* InCu₂Y₂ [P4/mbm], crystal structure from r2SCAN: GGA-PBEsol average carrier speed at the Fermi level 3.98 ×10⁵ m/s
* palladium monoselenide (PdSe) [P4₂/m], crystal structure from r2SCAN: LAK (remark: its Fermi surface is small, so slight doping could change this greatly; it has a gap, or nearly one, in some functional, so may be no metal) average carrier speed at the Fermi level 2.19 ×10⁵ m/s
* Ca5Pd2 [C2/c], r2SCAN structure, axes b < c < a: GGA-PBEsol average carrier speed at the Fermi level 3.85 ×10⁵ m/s
* In₄RhCa [Pmma], r2SCAN-relaxed structure, b < c < a: GGA-PBEsol average carrier speed at the Fermi level 7.49 ×10⁵ m/s
* CaAuIn2 [Cmcm], r2SCAN structure, axes a < c < b: HSE average carrier speed at the Fermi level 9.76 ×10⁵ m/s
* Y2AlGe3 [Pnma], r2SCAN structure, axes b < a < c: GGA-PBEsol average carrier speed at the Fermi level 4.24 ×10⁵ m/s
* ordered Mg₀.₇₅Hg₀.₂₅ [P6₃/mmc], crystal structure from r2SCAN: r2SCAN+SOC average carrier speed at the Fermi level 8.44 ×10⁵ m/s
* purple plague (AuAl2) [Fm-3m], r2SCAN structure: LAK average carrier speed at the Fermi level 12.5 ×10⁵ m/s
* NiNb₄Si [P4/mcc], crystal structure from r2SCAN: LAK average carrier speed at the Fermi level 2.41 ×10⁵ m/s
* KRh2P2 [I4/mmm], r2SCAN structure: GGA-PBEsol average carrier speed at the Fermi level 5.77 ×10⁵ m/s
* La₂TeI₂ [R-3m], crystal structure from r2SCAN: r2SCAN+SOC (remark: without dispersion, so weakly bound layers or chains may lie too far apart) average carrier speed at the Fermi level 4.63 ×10⁵ m/s
* Tl₂Pt [I4/mcm], crystal structure from r2SCAN: HSE average carrier speed at the Fermi level 9.76 ×10⁵ m/s
* tetragonal pentatantalum trisilicide, crystal structure from r2SCAN: HSE average carrier speed at the Fermi level 6.45 ×10⁵ m/s
* NbGe2 [P6222], r2SCAN structure: r²SCAN average carrier speed at the Fermi level 4.26 ×10⁵ m/s
* Al₃Ni₂La [Cmcm], structure relaxed with r2SCAN, axes chosen so that a > b > c: GGA-PBEsol average carrier speed at the Fermi level 4.03 ×10⁵ m/s
* Sr₃Ge₂N₂ [P2₁/m], r²SCAN meta-GGA geometry, axes labelled c, a, b from longest to shortest: HSE average carrier speed at the Fermi level 6.39 ×10⁵ m/s
* Mn5Si3-type Zr₅Si₃, crystal structure from r2SCAN: HSE average carrier speed at the Fermi level 5.03 ×10⁵ m/s
* NiYB₄ [I4/mmm], crystal structure from r2SCAN: GGA-PBEsol average carrier speed at the Fermi level 3.51 ×10⁵ m/s
* NiZrSi [Pnma], r²SCAN meta-GGA geometry, axes labelled c, a, b from longest to shortest: r2SCAN+SOC average carrier speed at the Fermi level 2.61 ×10⁵ m/s
* OsLa₃ [Pnma], r2SCAN cell and atomic positions, with b > a > c: GGA-PBEsol average carrier speed at the Fermi level 1.95 ×10⁵ m/s
* Be₂CaGe₂ [P4/nmm], crystal structure from r2SCAN: r²SCAN average carrier speed at the Fermi level 12.4 ×10⁵ m/s
* Rh2Ga9 [P21/c], r2SCAN structure, axes b < a < c: r2SCAN+SOC average carrier speed at the Fermi level 5.91 ×10⁵ m/s
* Ir3Si [I4/mcm], r2SCAN structure: HSE average carrier speed at the Fermi level 3.78 ×10⁵ m/s
* Sc2Ir5SiB2 [P4/mbm], r2SCAN structure: HSE average carrier speed at the Fermi level 5.71 ×10⁵ m/s
* Rh5B4 [P63/mmc], r2SCAN structure: LAK average carrier speed at the Fermi level 4.50 ×10⁵ m/s
* PdYSi [Pmmn], r2SCAN-relaxed structure, a < c < b: LAK average carrier speed at the Fermi level 5.30 ×10⁵ m/s
* Pt₂LuSi₂ [I4/mmm], crystal structure from r2SCAN: r2SCAN+SOC average carrier speed at the Fermi level 5.90 ×10⁵ m/s
* delta′-NbN [P63/mmc], r2SCAN structure: r2SCAN+SOC average carrier speed at the Fermi level 4.91 ×10⁵ m/s
* HgSr [Pm-3m], crystal structure from r2SCAN: r²SCAN average carrier speed at the Fermi level 8.19 ×10⁵ m/s
* CuBa [P6₃/mmc], crystal structure from r2SCAN: GGA-PBEsol (remark: without dispersion, so weakly bound layers or chains may lie too far apart) average carrier speed at the Fermi level 4.90 ×10⁵ m/s
* PtLuAs [P6₃/mmc], crystal structure from r2SCAN: LAK average carrier speed at the Fermi level 6.91 ×10⁵ m/s
* Cu₃Pt [Pm-3m], crystal structure from r2SCAN: GGA-PBEsol average carrier speed at the Fermi level 7.65 ×10⁵ m/s